First-principles data

Within DFT-PBEsol, IrMo₂ZrSi₄ (Pm) is found to have an electronic density of states near the Fermi level (within about 0.2 eV) of 0.676 states/eV per atom, a spin polarization near E_F of -3.04 % and a largest local magnetic moment (spin contribution) of 0.371 μ_B. Within PBE+D3(BJ), TaTe₂ (P6₃/mmc) is found to have an electronic density of states near the Fermi level (within about 0.2 eV) of 0.925 states/eV per atom. CrNbN (P4/nmm) (-1% biaxial strain in the (001) plane) was studied in rev-vdW-DF2, where its electronic density of states near the Fermi level (within about 0.2 eV) equals 0.378 states/eV per atom, its ΔE vs. the undeformed cell equals 5.121 meV atom⁻¹ and its ⟨σ_∥⟩ (tension positive) equals -7.486 GPa. Within DFT (LDA), a nanosheet of GaHgSSe (-1% biaxial strain in its plane) is found to have an electronic density of states near the Fermi level (within about 0.2 eV) of 0.301 states/eV per atom, a ΔE vs. the undeformed cell of 1.711 meV atom⁻¹ and an average in-plane stress (tensile positive) of -1.023 N/m. ZnNi (R-3m) was studied in DFT-PBE, where its electronic density of states near the Fermi level (within about 0.2 eV) equals 0.758 states/eV per atom, its Fermi velocity averaged over the Fermi surface equals 4.208 10⁵ m/s and its total energy with respect to the P4/mmm structure equals 113.4 meV atom⁻¹. SbTe₄ (P4/mcc) (-1.5% biaxial strain in the (001) plane) was studied in DFT-PBE (remark: doubtful), where its electronic density of states near the Fermi level (within about 0.2 eV) equals 0.300 states/eV per atom and its ΔE vs. the undeformed cell equals 3.827 meV atom⁻¹. Within GFN1-xTB (tight binding), WNbS₄ (Cm) (+2.4% biaxial strain in the (100) plane) is found to have an electronic density of states near the Fermi level (within about 0.2 eV) of 0.816 states/eV per atom, a ΔE vs. the undeformed cell of 11.00 meV atom⁻¹ and a ⟨σ_∥⟩ (tension positive) of 4.002 GPa. Within DFT-PBEsol, NiFe₃B₂ (Fmm2) (+3.38% shear strain between [001] and [100]) is found to have an electronic density of states near the Fermi level (within about 0.2 eV) of 0.729 states/eV per atom, a spin polarization near E_F of -15.97 %, a largest local magnetic moment (spin contribution) of 1.999 μ_B, a ΔE vs. the undeformed cell of 4.123 meV atom⁻¹ and a shear component of the stress tensor of 4.447 GPa.